Simulation summary

We ran r2SCAN+D4 on GaIn3Zn2O8 in R-3m, no. 166 and found that its mean electron effective mass is 0.22 electron masses.

We ran DFT-LDA on Hg2CdMgSe4 in I-42m, no. 121 (remark: doubtful: the gap is so narrow that the bands may be inverted) and found that its mean electron effective mass is 0.03 electron masses.

When Tl2SrPb2Se4 in C2/m is calculated with DFT (PBEsol), the mean electron effective mass is 0.53 electron masses.

We ran r2SCAN meta-GGA on AgYSrSSe2 in Cmcm, no. 63 and found that its mean electron effective mass is 0.63 electron masses.

We ran DFT-LDA on MgAl2Se4 in P-42m and found that its mean electron effective mass is 0.23 electron masses.

We ran DFT-LDA on Ga3AlZn4O10 in Fmm2, no. 42 and found that its mean electron effective mass is 0.22 electron masses.

We ran LDA+U on PbPtF6 in R-3, no. 148 and found that its mean electron effective mass is 1.07 electron masses.

We ran HSE06+D3(BJ) on Al2InSeS2 in C2/m, no. 12 and found that its mean electron effective mass is 0.47 electron masses.

When ordered In0.25Al0.75As in Pm, no. 6 (lattice parameters set to InAl3P4 values) is calculated with DFT-LDA (remark: doubtful), the mean electron effective mass is 0.29 electron masses.

When InCdRbBr6 in P312, no. 149 is calculated with r2SCAN meta-GGA, the mean electron effective mass is 0.59 electron masses.

When KLuO2 in P63/mmc is calculated with AM05, the mean electron effective mass is 0.40 electron masses.

When Mg4GeTe3S2 in Cm, no. 8 is calculated with LAK, the mean electron effective mass is 0.36 electron masses.

We ran r2SCAN+D3(BJ)-ATM on Na2Li2CaP2 in R-3m and found that its mean electron effective mass is 0.46 electron masses.

When H8PNF2 in F-43m, no. 216 is calculated with DFT (PBEsol), the mean electron effective mass is 0.74 electron masses.

When Ni3Ti2ZrSi3 in P3m1, no. 156 is calculated with SCAN+rVV10, the mean electron effective mass is 0.80 electron masses.

When Al6OsFe2Ti2Hf in Cm, no. 8 is calculated with DFT (PBEsol) (remark: doubtful), the mean electron effective mass is 3.15 electron masses.

We ran r2SCAN meta-GGA on Mg4STe3 in Pmn21 and found that its mean electron effective mass is 0.22 electron masses.

When NaH2I in Pmmn, no. 59 is calculated with r2SCAN meta-GGA, the mean electron effective mass is 0.41 electron masses.

When Mg2K2SbP in P4mm, no. 99 (m/n superlattice, m = 1, n = 1) is calculated with HLE17, the mean electron effective mass is 0.28 electron masses.

When Hg2Mg2SeTe3 in P3m1, no. 156 is calculated with MVS, the mean electron effective mass is 0.19 electron masses.

When InAlMgSe4 in Imma, no. 74 is calculated with r2SCAN+D3(BJ), the mean electron effective mass is 0.33 electron masses.

When PbTiBa2O6 in Fm-3m, no. 225 is calculated with r2SCAN meta-GGA, the mean electron effective mass is 0.37 electron masses.

We ran WC on Na3LiH4 in Pm-3m and found that its mean electron effective mass is 0.64 electron masses.

We ran HSE06 hybrid DFT on BeSrPH in P3m1, no. 156 and found that its mean electron effective mass is 0.56 electron masses.

We ran HSE06 hybrid DFT on Li2InGaTe4 in I-4 and found that its mean electron effective mass is 0.25 electron masses.

When HfAu2Cs2Se3S in P1, no. 1 is calculated with mBJ, the mean electron effective mass is 0.35 electron masses.

We ran TASK on MgCaS2 in P4/mmm, no. 123 and found that its mean electron effective mass is 0.44 electron masses.

When Cd4Sb3AsBr4 in Cm, no. 8 is calculated with MS1, the mean electron effective mass is 0.18 electron masses.

When AuAg2Li3F6 in C2/m, no. 12 is calculated with r2SCAN+D3(BJ)-ATM, the mean electron effective mass is 1.19 electron masses.

When NaCd2InSe3S in Cm is calculated with DFT (PBEsol), the mean electron effective mass is 0.13 electron masses.

When Mo2PbSrO8 in I-4, no. 82 is calculated with vdW-DF-cx, the mean electron effective mass is 1.60 electron masses.

When Pb2Sn2HgSe5 in Cm is calculated with rev-vdW-DF2, the mean electron effective mass is 0.18 electron masses.